First-principles data

1. ScAl3O6 [R3]: DFT (LDA) average volume per atom 9.0 Å3/atom
2. Cu2ZnTiSe4 [I-42m]: SCAN (remark: doubtful: it includes the strain energy of another functional's geometry) E_form -0.66 eV atom⁻¹
3. In4Ga2As3Sb3 [Amm2]: MACE-MPA-0 (machine-learned potential) lowest Γ-point phonon frequency excluding acoustic modes (imaginary reported as negative) -47.04 cm⁻¹
4. PdCl2 [C2/m]: rev-vdW-DF2 theoretical direct band gap 1.007 eV
5. IrPtSi2 [P2_1/m], under biaxial strain of -0.75% in the (100) plane: RPBE density of states N(E) averaged over approximately E_F ± 0.2 eV 0.137 states/eV per atom
6. HfZrTi2O8 [Pm]: DFT-PBE E_form -3.19 eV atom⁻¹
7. ordered Ba0.5Sr0.5Hf0.5Ti0.5O3 [Pmm2], under biaxial strain of -3% in the (001) plane: GLLB-SC theoretical bandgap 5.17 eV
8. W2MoO9 [Cmmm], under biaxial strain of +2.4% in the (001) plane: DFT-PBE average volume per atom 16.0 Å3/atom
9. hexagonal boron nitride, uniaxial strain ε = -0.75% along [0001]: non-SCC DFTB+LJ (tight binding) electron effective mass 0.57 m0
10. NiBi2SnO6 [R3]: SevenNet-0 (machine-learned potential) (remark: without LO-TO splitting) highest phonon wavenumber at q = 0 (without LO–TO splitting) 583 cm⁻¹
11. Zr3GeO8 [Pmm2]: DFT (LDA) mass density 6.155 g/cm3, mean nearest-neighbor separation 1.951 Å, lattice parameter a 3.501 Å, unit cell dimension b 7.000 Å, length of lattice vector c 5.222 Å, Ge-site bond length averaged over the 4 nearest neighbours 1.883 Å
12. Zn3S2Te [P3m1]: DFT (LDA) average volume per atom 21.3 Å3/atom
13. TiTa2NbCo8 [R3m]: DFT-PBEsol magnetization M 0.11 μB/atom
14. Cu2CoSnTe4 [C2]: PET-OMat-S (machine-learned potential) E_form -0.08 eV atom⁻¹
15. ordered Mg0.5Zn0.5O [R-3m], +1.2% [11-20]/[1-100] shear strain: DFT-PBEsol theoretical bandgap 2.09 eV [measured: Mg0.5Zn0.5O (alloy): band gap = 4.5 eV (film)]
16. HfVS4 [P-6m2], magnetic moments reversed on every other (10-10) plane: PBE+D3(BJ) mass density 5.271 g/cm3, mean nearest-neighbor separation 2.450 Å